[DFT-r2SCAN] intermetallic VCr₃Ir₄ (space group I4/mmm) (remark: metallic, and in good metals electrons carry most of the heat): K/μ = 1.75, P-wave velocity VP = 5.34 km s⁻¹, transverse speed of sound = 3.04 km s⁻¹, average elastic wave velocity vm = 3.38 km s⁻¹, TD = 420 K, κ_min = 1.1 W/(m·K)
[DFT-r2SCAN] barium molybdenum nitride (BaMoN₃) (space group C2/m): K/μ = 3.26, P-wave velocity VP = 5.30 km s⁻¹, transverse speed of sound = 2.47 km s⁻¹, average elastic wave velocity vm = 2.79 km s⁻¹, TD = 324 K, κ_min = 0.87 W/(m·K)
[DFT-r2SCAN] TiCoPdAl (space group F-43m) (remark: metallic, and in good metals electrons carry most of the heat): K/μ = 2.08, P-wave velocity VP = 6.20 km s⁻¹, transverse speed of sound = 3.36 km s⁻¹, average elastic wave velocity vm = 3.75 km s⁻¹, TD = 464 K, κ_min = 1.2 W/(m·K)
[r²SCAN+rVV10] intermetallic SrNi₄Bi₁₂ (space group Im-3) (remark: metallic, and in good metals electrons carry most of the heat): K/μ = 2.83, P-wave velocity VP = 3.14 km s⁻¹, transverse speed of sound = 1.54 km s⁻¹, average elastic wave velocity vm = 1.73 km s⁻¹, TD = 173 K, κ_min = 0.39 W/(m·K)
[DFT-r2SCAN] Ba2Au4AlGe3 (space group P-4m2) (remark: metallic, and in good metals electrons carry most of the heat): K/μ = 2.18, P-wave velocity VP = 3.50 km s⁻¹, transverse speed of sound = 1.87 km s⁻¹, average elastic wave velocity vm = 2.09 km s⁻¹, TD = 220 K, κ_min = 0.50 W/(m·K)
[DFT-r2SCAN] AsP₅Sc₆ (space group C2/m) (remark: metallic, and in good metals electrons carry most of the heat): K/μ = 1.48, P-wave velocity VP = 7.26 km s⁻¹, transverse speed of sound = 4.33 km s⁻¹, average elastic wave velocity vm = 4.79 km s⁻¹, TD = 534 K, κ_min = 1.2 W/(m·K)
[DFT-r2SCAN] tantalum manganese boride (TaMnB) (space group P-62m) (remark: metallic, and in good metals electrons carry most of the heat): K/μ = 1.42, P-wave velocity VP = 6.89 km s⁻¹, transverse speed of sound = 4.15 km s⁻¹, average elastic wave velocity vm = 4.59 km s⁻¹, TD = 616 K, κ_min = 1.7 W/(m·K)
[DFT-r2SCAN] potassium manganese hydride (K₂MnH₉) (space group P-62m): K/μ = 2.18, P-wave velocity VP = 4.32 km s⁻¹, transverse speed of sound = 2.30 km s⁻¹, average elastic wave velocity vm = 2.57 km s⁻¹, TD = 345 K, κ_min = 1.0 W/(m·K)
[DFT-r2SCAN] BS₃Se₄Y₈ (space group R-3m) (remark: metallic, and in good metals electrons carry most of the heat): K/μ = 1.54, P-wave velocity VP = 5.53 km s⁻¹, transverse speed of sound = 3.26 km s⁻¹, average elastic wave velocity vm = 3.62 km s⁻¹, TD = 381 K, κ_min = 0.84 W/(m·K)
[DFT-r2SCAN] SmMoO4Cl (space group C2/m): K/μ = 3.65, P-wave velocity VP = 4.77 km s⁻¹, transverse speed of sound = 2.14 km s⁻¹, average elastic wave velocity vm = 2.41 km s⁻¹, TD = 273 K, κ_min = 0.73 W/(m·K)
[DFT-r2SCAN] CsMoO2(NO3)3 (space group C2): K/μ = 2.01, P-wave velocity VP = 2.54 km s⁻¹, transverse speed of sound = 1.39 km s⁻¹, average elastic wave velocity vm = 1.55 km s⁻¹, TD = 185 K, κ_min = 0.47 W/(m·K)
[DFT-r2SCAN] magnesium scandium indium sulfide (MgScInS₄) (space group Imma): K/μ = 2.53, P-wave velocity VP = 5.86 km s⁻¹, transverse speed of sound = 2.98 km s⁻¹, average elastic wave velocity vm = 3.34 km s⁻¹, TD = 356 K, κ_min = 0.84 W/(m·K)
[DFT-r2SCAN] monoclinic double perovskite NbO₆SmSr₂: K/μ = 2.00, P-wave velocity VP = 6.36 km s⁻¹, transverse speed of sound = 3.48 km s⁻¹, average elastic wave velocity vm = 3.88 km s⁻¹, TD = 474 K, κ_min = 1.2 W/(m·K)
[r²SCAN+rVV10] C₇H₅Cl₂FN₂O₃ (space group P-1): K/μ = 2.11, P-wave velocity VP = 3.59 km s⁻¹, transverse speed of sound = 1.93 km s⁻¹, average elastic wave velocity vm = 2.16 km s⁻¹, TD = 290 K, κ_min = 0.84 W/(m·K)
[DFT-r2SCAN] ordered ScMg₁.₅Zn₀.₅Au (space group P-4m2) (remark: metallic, and in good metals electrons carry most of the heat): K/μ = 2.09, P-wave velocity VP = 4.35 km s⁻¹, transverse speed of sound = 2.35 km s⁻¹, average elastic wave velocity vm = 2.62 km s⁻¹, TD = 295 K, κ_min = 0.72 W/(m·K)
[r²SCAN+U] InMoO4 (space group C2/c): K/μ = 2.80, P-wave velocity VP = 6.02 km s⁻¹, transverse speed of sound = 2.96 km s⁻¹, average elastic wave velocity vm = 3.33 km s⁻¹, TD = 439 K, κ_min = 1.3 W/(m·K)
[DFT-r2SCAN] Ba3Ga3N5 (space group C2/c): K/μ = 2.74, P-wave velocity VP = 4.60 km s⁻¹, transverse speed of sound = 2.28 km s⁻¹, average elastic wave velocity vm = 2.56 km s⁻¹, TD = 294 K, κ_min = 0.76 W/(m·K)
[DFT-r2SCAN] intermetallic Sr₂PdAg₃ (space group Pmm2) (remark: metallic, and in good metals electrons carry most of the heat): K/μ = 2.71, P-wave velocity VP = 3.27 km s⁻¹, transverse speed of sound = 1.63 km s⁻¹, average elastic wave velocity vm = 1.82 km s⁻¹, TD = 184 K, κ_min = 0.42 W/(m·K)
[DFT-r2SCAN] strontium iridium zinc germanide (Sr₂Ir₃ZnGe₄) (space group P-4m2) (remark: metallic, and in good metals electrons carry most of the heat): K/μ = 3.99, P-wave velocity VP = 4.02 km s⁻¹, transverse speed of sound = 1.74 km s⁻¹, average elastic wave velocity vm = 1.97 km s⁻¹, TD = 219 K, κ_min = 0.58 W/(m·K)
[DFT-r2SCAN] SrFe3Si2 (space group P63/mmc) (remark: metallic, and in good metals electrons carry most of the heat): K/μ = 1.53, P-wave velocity VP = 5.79 km s⁻¹, transverse speed of sound = 3.42 km s⁻¹, average elastic wave velocity vm = 3.79 km s⁻¹, TD = 441 K, κ_min = 1.1 W/(m·K)
[r²SCAN+rVV10] BrGaGe (space group Cmcm): K/μ = 1.41, P-wave velocity VP = 3.36 km s⁻¹, transverse speed of sound = 2.03 km s⁻¹, average elastic wave velocity vm = 2.24 km s⁻¹, TD = 224 K, κ_min = 0.46 W/(m·K)
[DFT-r2SCAN] Y2RhCu (space group P21/m) (remark: metallic, and in good metals electrons carry most of the heat): K/μ = 3.57, P-wave velocity VP = 4.11 km s⁻¹, transverse speed of sound = 1.86 km s⁻¹, average elastic wave velocity vm = 2.09 km s⁻¹, TD = 225 K, κ_min = 0.57 W/(m·K)
[r²SCAN+U] MnNiO₇P₂ (space group C2): K/μ = 2.38, P-wave velocity VP = 7.35 km s⁻¹, transverse speed of sound = 3.81 km s⁻¹, average elastic wave velocity vm = 4.27 km s⁻¹, TD = 572 K, κ_min = 1.7 W/(m·K)
[DFT-r2SCAN] YAg2GaS4 (space group P1): K/μ = 2.86, P-wave velocity VP = 3.90 km s⁻¹, transverse speed of sound = 1.91 km s⁻¹, average elastic wave velocity vm = 2.14 km s⁻¹, TD = 226 K, κ_min = 0.54 W/(m·K)
[DFT-r2SCAN] holmium ruthenium boride (HoRuB₂) (space group Pnma) (remark: metallic, and in good metals electrons carry most of the heat): K/μ = 1.67, P-wave velocity VP = 6.04 km s⁻¹, transverse speed of sound = 3.48 km s⁻¹, average elastic wave velocity vm = 3.87 km s⁻¹, TD = 500 K, κ_min = 1.4 W/(m·K)
[DFT-r2SCAN] La5Sn2Bi (space group I4/mcm) (remark: metallic, and in good metals electrons carry most of the heat): K/μ = 1.72, P-wave velocity VP = 3.33 km s⁻¹, transverse speed of sound = 1.90 km s⁻¹, average elastic wave velocity vm = 2.11 km s⁻¹, TD = 194 K, κ_min = 0.38 W/(m·K)
[DFT-r2SCAN] intermetallic BaAu₃Ga₂ (space group Cmcm) (remark: metallic, and in good metals electrons carry most of the heat): K/μ = 3.45, P-wave velocity VP = 3.04 km s⁻¹, transverse speed of sound = 1.39 km s⁻¹, average elastic wave velocity vm = 1.57 km s⁻¹, TD = 166 K, κ_min = 0.41 W/(m·K)
[DFT-r2SCAN] intermetallic MnRuSn₄ (space group I422) (remark: metallic, and in good metals electrons carry most of the heat): K/μ = 1.61, P-wave velocity VP = 4.50 km s⁻¹, transverse speed of sound = 2.62 km s⁻¹, average elastic wave velocity vm = 2.91 km s⁻¹, TD = 319 K, κ_min = 0.73 W/(m·K)
[DFT-r2SCAN] zirconium rhodium phosphide (ZrRh₅P) (space group P4/mmm) (remark: metallic, and in good metals electrons carry most of the heat): K/μ = 2.22, P-wave velocity VP = 6.04 km s⁻¹, transverse speed of sound = 3.21 km s⁻¹, average elastic wave velocity vm = 3.59 km s⁻¹, TD = 436 K, κ_min = 1.2 W/(m·K)
[DFT-r2SCAN] P₂Sc₃Te (space group P-3m1) (remark: metallic, and in good metals electrons carry most of the heat): K/μ = 1.44, P-wave velocity VP = 6.33 km s⁻¹, transverse speed of sound = 3.80 km s⁻¹, average elastic wave velocity vm = 4.20 km s⁻¹, TD = 455 K, κ_min = 1.0 W/(m·K)
[DFT-r2SCAN] intermetallic ScMg₂Rh (space group I4/mmm) (remark: metallic, and in good metals electrons carry most of the heat): K/μ = 1.70, P-wave velocity VP = 5.35 km s⁻¹, transverse speed of sound = 3.07 km s⁻¹, average elastic wave velocity vm = 3.41 km s⁻¹, TD = 379 K, κ_min = 0.89 W/(m·K)
[r²SCAN+rVV10] AsBiSb₂Y₄ (space group P2/m) (remark: metallic, and in good metals electrons carry most of the heat): K/μ = 1.58, P-wave velocity VP = 4.43 km s⁻¹, transverse speed of sound = 2.60 km s⁻¹, average elastic wave velocity vm = 2.88 km s⁻¹, TD = 280 K, κ_min = 0.57 W/(m·K)